DFT results

1. α-Al2O3 in R-3c, #167, substitutional gold on the aluminum site (Au_Al), net spin moment: 0 μB for charge +2, 1 μB for charge +1: DD-r²SCAN (remark: such values missed their lab check) vertical emission energy if radiative (electron capture at charge +2) 5.94 eV, vertical photoionization energy (electron release from charge +1) 8.94 eV, vertical emission energy if radiative (hole capture at charge +1) 1.21 eV, vertical photoionization energy (hole release from charge +2) 4.21 eV
2. β-Si3N4, boron–silicon complex (B_Si–Si_N), N site type: 3 × Si at mean 1.73 Å, spin polarization 0 μB at q = 0 and 1 μB at q = -1: HSE (remark: the same atoms are lower as another defect; one charge is never the lowest (negative U); such energies were too low in their lab check) vertical emission energy if radiative (electron capture at charge 0) 0.06 eV, vertical photoionization energy (electron release from charge -1) 2.61 eV, vertical emission energy if radiative (hole capture at charge -1) 3.15 eV, vertical photoionization energy (hole release from charge 0) 5.70 eV
3. C-type Y2O3, yttrium vacancy defect (Vac_Y), Y site type: 6 × O at mean 2.28 Å, spin polarization 3 μB at q = +2 and 2 μB at q = +1: HSE (remark: the spin is unsure; such energies were too low in their lab check) vertical emission energy if radiative (electron capture at charge +2) 3.77 eV
4. monoclinic HfO2, tungsten interstitial (W_i), net spin moment: 1 μB for charge +3, 0 μB for charge +2: HSE (remark: the host also self-traps holes; such energies were too low in their lab check) vertical emission energy if radiative (hole capture at charge +2) 2.29 eV, vertical photoionization energy (hole release from charge +3) 4.01 eV
5. ordered Hf0.5Zr0.5O2 in Pc, #7, tungsten–hydrogen complex (W_Hf–H_i), overall spin moment 2 μB when the defect charge is +1, 1 μB when it is 0, metastable arrangement when it is +1: HISS (remark: a lower electronic state was found; the host also self-traps holes; such values missed their lab check) vertical emission energy if radiative (hole capture at charge 0) 0.84 eV
6. α-quartz SiO2 in P3221, vacancy of O next to a vacancy of O, net spin 1 μB at charge +1 and 0 μB at charge 0, in a metastable form at charge 0: DD-r²SCAN (remark: one charge is never the lowest (negative U); such values missed their lab check) vertical emission energy if radiative (electron capture at charge +1) 2.07 eV, vertical photoionization energy (electron release from charge 0) 4.79 eV, vertical emission energy if radiative (hole capture at charge 0) 5.79 eV, vertical photoionization energy (hole release from charge +1) 8.52 eV
7. wurtzite GaN in P63mc, Mn on Ga's site next to Sn on Ga's site, net spin 3 μB at charge +2 and 4 μB at charge +1: r²SCAN (remark: the pair isn't bound at some charges; such energies were too low in their lab check) vertical emission energy if radiative (electron capture at charge +2) 1.36 eV, vertical photoionization energy (hole release from charge +2) 1.00 eV
8. CuAu-I ordered In0.5Ga0.5As, substitutional tantalum on the gallium site (Ta_Ga), net spin moment: 0 μB for charge +2, 1 μB for charge +1: r²SCAN (remark: such energies were too low in their lab check) vertical emission energy if radiative (electron capture at charge +2) 0.17 eV, vertical photoionization energy (hole release from charge +2) 0.13 eV
9. zinc-blende AlAs in F-43m, vacancy of As, net spin 1 μB at charge +2 and 0 μB at charge +1: HISS (remark: one charge is never the lowest (negative U); such values missed their lab check) vertical emission energy if radiative (electron capture at charge +2) 1.23 eV, vertical photoionization energy (hole release from charge +2) 1.15 eV
10. HfSiO4 in I41/amd, vanadium (V, which isn't a vacancy) on Hf's site, net spin 1 μB at charge 0 and 2 μB at charge -1: HISS (remark: such values missed their lab check) vertical emission energy if radiative (electron capture at charge 0) 4.16 eV, vertical photoionization energy (electron release from charge -1) 6.78 eV, vertical emission energy if radiative (hole capture at charge -1) 1.43 eV, vertical photoionization energy (hole release from charge 0) 4.05 eV
11. rutile TiO2 in P42/mnm, Mo on Ti's site, net spin 1 μB at charge +1 and 2 μB at charge 0: HISS (remark: depends on the cell's size; such values missed their lab check) vertical emission energy if radiative (electron capture at charge +1) 0.25 eV, vertical photoionization energy (electron release from charge 0) 2.36 eV
12. diamond cubic Si, carbon interstitial (C_i), net spin moment: 1 μB for charge +1, 0 μB for charge 0: r²SCAN (remark: such energies were too low in their lab check) vertical emission energy if radiative (electron capture at charge +1) 0.56 eV, vertical photoionization energy (electron release from charge 0) 0.73 eV, vertical photoionization energy (hole release from charge +1) 0.21 eV
13. baddeleyite (ZrO2), substitutional arsenic on the oxygen site (As_O), O site, CN = 3 (Zr), d_avg = 2.09 Å, M = 0 μB (q = +5), 1 μB (q = +4), metastable at q = +4: HSE (remark: it has rearranged away from the named sites; one charge is never the lowest (negative U); such energies were too low in their lab check) vertical emission energy if radiative (electron capture at charge +5) 1.30 eV, vertical photoionization energy (electron release from charge +4) 3.32 eV
14. c-In2O3, substitutional gold on the indium site (Au_In), In site type: 6 × O at mean 2.18 Å, spin polarization 0 μB at q = +2 and 1 μB at q = +1: HSE (remark: one charge is never the lowest (negative U); the host also self-traps holes; such energies were too low in their lab check) vertical emission energy if radiative (hole capture at charge +1) 0.14 eV
15. cubic diamond (C), substitutional palladium dopant (Pd_C), net spin moment: 1 μB for charge +1, 2 μB for charge 0: r²SCAN (remark: the spin is unsure; such energies were too low in their lab check) vertical emission energy if radiative (electron capture at charge +1) 2.33 eV, vertical photoionization energy (electron release from charge 0) 2.74 eV, vertical emission energy if radiative (hole capture at charge 0) 1.62 eV, vertical photoionization energy (hole release from charge +1) 2.03 eV
16. hexagonal La2O3 in P-3m1, #164, substitutional copper on the lanthanum site (Cu_La), net spin moment: 1 μB for charge +1, 0 μB for charge 0: HISS (remark: it has rearranged away from the named sites; the same atoms are lower as another defect; the host also self-traps holes; such values missed their lab check) vertical emission energy if radiative (hole capture at charge 0) 0.10 eV, vertical photoionization energy (hole release from charge +1) 2.48 eV
17. β-Ga2O3 in C2/m, #12, nitrogen–vacancy complex (N_O–Vac_Ga), with the Ga site 4-coordinated by O (⟨d⟩ = 1.84 Å) and the O site 3-coordinated by Ga (⟨d⟩ = 1.87 Å), net spin moment 0 μ_B at q = +2, 1 μ_B at q = +1: DD-r²SCAN (remark: one charge is never the lowest (negative U); the same atoms are lower as another defect; it has rearranged away from the named sites; the host also self-traps holes; such values missed their lab check) vertical emission energy if radiative (hole capture at charge +1) 1.44 eV, vertical photoionization energy (hole release from charge +2) 4.92 eV
18. h-BN, substitutional magnesium on the boron site (Mg_B), net spin moment: 1 μB for charge 0, 0 μB for charge -1: HSE (remark: it has rearranged away from the named sites; such energies were too low in their lab check) vertical emission energy if radiative (electron capture at charge 0) 3.04 eV, vertical photoionization energy (electron release from charge -1) 4.28 eV, vertical emission energy if radiative (hole capture at charge -1) 1.27 eV, vertical photoionization energy (hole release from charge 0) 2.50 eV
19. tetragonal SrTiO3 in I4/mcm, Cr on Ti's site, net spin 2 μB at charge 0 and 3 μB at charge -1: HSE (remark: depends on the cell's size; may include a distortion of the host itself; such energies were too low in their lab check) vertical emission energy if radiative (electron capture at charge 0) 0.85 eV, vertical photoionization energy (electron release from charge -1) 3.10 eV, vertical emission energy if radiative (hole capture at charge -1) 0.25 eV, vertical photoionization energy (hole release from charge 0) 2.50 eV
20. zinc blende ZnS in F-43m, #216, sulfur-on-zinc antisite (S_Zn), net spin moment: 0 μB for charge 0, 1 μB for charge -1: DD-r²SCAN (remark: a lower electronic state was found; such values missed their lab check) vertical emission energy if radiative (electron capture at charge 0) 0.54 eV, vertical photoionization energy (electron release from charge -1) 2.79 eV, vertical emission energy if radiative (hole capture at charge -1) 1.14 eV, vertical photoionization energy (hole release from charge 0) 3.39 eV
21. wurtzite AlN, substitutional tungsten on the aluminum site (W_Al), net spin moment: 1 μB for charge +2, 2 μB for charge +1: HSE (remark: such energies were too low in their lab check) vertical emission energy if radiative (electron capture at charge +2) 2.53 eV, vertical photoionization energy (electron release from charge +1) 4.12 eV, vertical emission energy if radiative (hole capture at charge +1) 1.47 eV, vertical photoionization energy (hole release from charge +2) 3.06 eV
22. zinc blende GaAs, substitutional osmium on the gallium site (Os_Ga), net spin moment: 1 μB for charge 0, 2 μB for charge -1: HISS (remark: the spin is unsure; such values missed their lab check) vertical emission energy if radiative (electron capture at charge 0) 0.23 eV, vertical photoionization energy (electron release from charge -1) 0.57 eV, vertical emission energy if radiative (hole capture at charge -1) 1.15 eV, vertical photoionization energy (hole release from charge 0) 1.49 eV
23. 2H-MoS2 in P63/mmc, Ti on Mo's site, net spin 0 μB at charge 0 and 1 μB at charge -1: HSE (remark: such energies were too low in their lab check) vertical emission energy if radiative (electron capture at charge 0) 1.20 eV, vertical photoionization energy (electron release from charge -1) 1.21 eV, vertical emission energy if radiative (hole capture at charge -1) 0.12 eV, vertical photoionization energy (hole release from charge 0) 0.14 eV
24. InGaZnO4 in P2/m, N on O's site next to Sn on Ga's site, with its cations ordered, on the O site with 2 Ga + 2 Zn neighbours at a mean 2.03 Å, net spin 1 μB at charge +1 and 0 μB at charge 0, in a metastable form at charge 0: HISS (remark: such values missed their lab check) vertical emission energy if radiative (electron capture at charge +1) 0.75 eV, vertical photoionization energy (electron release from charge 0) 3.26 eV, vertical emission energy if radiative (hole capture at charge 0) 0.79 eV, vertical photoionization energy (hole release from charge +1) 3.29 eV
25. cubic GaP, substitutional tantalum on the gallium site (Ta_Ga), net spin moment: 2 μB for charge 0, 1 μB for charge -1: DD-r²SCAN (remark: the spin is unsure; such values missed their lab check) vertical emission energy if radiative (electron capture at charge 0) 0.05 eV, vertical photoionization energy (electron release from charge -1) 0.21 eV, vertical emission energy if radiative (hole capture at charge -1) 2.14 eV, vertical photoionization energy (hole release from charge 0) 2.30 eV
26. cuprite Cu2O, substitutional magnesium on the copper site (Mg_Cu), net spin moment: 0 μB for charge +1, 1 μB for charge 0: r²SCAN (remark: it has rearranged away from the named sites; depends on the cell's size; such energies were too low in their lab check) vertical emission energy if radiative (electron capture at charge +1) 0.18 eV, vertical photoionization energy (electron release from charge 0) 0.30 eV, vertical emission energy if radiative (hole capture at charge 0) 0.49 eV, vertical photoionization energy (hole release from charge +1) 0.61 eV
27. rutile GeO2 in P4_2/mnm, #136, substitutional nitrogen on the oxygen site (N_O), overall spin moment 0 μB when the defect charge is +5, 1 μB when it is +4, metastable arrangement when it is +5: DD-r²SCAN (remark: it has rearranged away from the named sites; the same atoms are lower as another defect; an unsure charge correction; such values missed their lab check) vertical emission energy if radiative (electron capture at charge +5) 2.78 eV, vertical photoionization energy (hole release from charge +5) 2.22 eV
28. sphalerite ZnSe, selenium-on-zinc antisite (Se_Zn), net spin moment: 1 μB for charge +1, 0 μB for charge 0: HISS (remark: such values missed their lab check) vertical emission energy if radiative (electron capture at charge +1) 1.61 eV, vertical photoionization energy (electron release from charge 0) 2.62 eV, vertical emission energy if radiative (hole capture at charge 0) 0.25 eV, vertical photoionization energy (hole release from charge +1) 1.25 eV
29. wurtzite ZnO in P6_3mc, #186, nitrogen–hydrogen complex (N_O–H_i), overall spin moment 1 μB when the defect charge is +1, 0 μB when it is 0, metastable arrangement when it is 0: DD-r²SCAN (remark: such values missed their lab check) vertical emission energy if radiative (electron capture at charge +1) 1.16 eV, vertical photoionization energy (electron release from charge 0) 3.14 eV, vertical emission energy if radiative (hole capture at charge 0) 0.21 eV, vertical photoionization energy (hole release from charge +1) 2.19 eV
30. diamond-cubic Ge, silicon–vacancy pair (Si_Ge–Vac_Ge), net spin moment: 2 μB for charge -2, 1 μB for charge -3: HISS (remark: the spin is unsure; the pair isn't bound at some charges; such values missed their lab check) vertical emission energy if radiative (electron capture at charge -2) 0.15 eV, vertical photoionization energy (electron release from charge -3) 0.38 eV, vertical emission energy if radiative (hole capture at charge -3) 0.68 eV, vertical photoionization energy (hole release from charge -2) 0.92 eV
31. 4H-SiC in P63mc, Si on C's site next to interstitial H, on the quasi-cubic site of C, net spin 1 μB at charge 0 and 0 μB at charge -1, in a metastable form at charge 0: HSE (remark: one charge is never the lowest (negative U); such energies were too low in their lab check) vertical emission energy if radiative (electron capture at charge 0) 1.31 eV, vertical photoionization energy (electron release from charge -1) 1.97 eV, vertical emission energy if radiative (hole capture at charge -1) 1.17 eV, vertical photoionization energy (hole release from charge 0) 1.83 eV